Calculated properties

Ir atom dissolved interstitially in amorphous Zr2Al2O7, charge +3, Fermi level at the gap centre, ⟨lowest-energy site⟩ averaged over the simulation cells
functional: r²SCAN+rVV10 on r²SCAN geometries
remark: not checked against measurements; a learned potential made the glass
solution energy (against bulk Ir): 4.04 eV
solution energy (against a free Ir atom): -3.54 eV

V atom dissolved interstitially in amorphous Ta39Al14N47, initially placed in the largest voids and relaxed, averaged over sites
functional: PBEsol on r²SCAN geometries
remark: not checked against measurements; a learned potential made the glass
solution energy (against bulk V): 0.67 eV

Ti2N (space group P42/mnm), interstitial Rh
functional: r²SCAN
remark: not checked against measurements
solution energy (against bulk Rh): 3.57 eV

Zn atom dissolved interstitially in amorphous Y2O3, charge +2, Fermi level at the gap centre, ⟨lowest-energy site⟩ averaged over the simulation cells
functional: DD-PBE0 on r²SCAN geometries
remark: not checked against measurements; a learned potential made the glass; the glass settled further in some cells
solution energy (against a free Zn atom): -2.62 eV

Mo3Al (space group Pm-3n), Mg on Al's site
functional: optB86b-vdW on r²SCAN geometries
remark: not checked against measurements
solution energy (against bulk Mg and bulk Al): 1.78 eV

tetragonal CuAl2 (space group I4/mcm, tetragonal), Cu-site Y
functional: RPBE on r²SCAN geometries
remark: not checked against measurements
solution energy (against bulk Y and bulk Cu): 2.01 eV

cubic ZrC (space group Fm-3m, cubic), Ti in an interstitial position
functional: PBEsol on r²SCAN geometries
remark: not checked against measurements
solution energy (against bulk Ti): 6.25 eV

WN (space group Pm-3m), interstitial C, most stable site, C next to 6 W, C taken from CH4 with release of H2
functional: PBEsol on rescaled r²SCAN geometries
remark: not checked against measurements
solution energy (without zero-point energy): 1.48 eV
solution energy (with zero-point energy from r2SCAN): 0.95 eV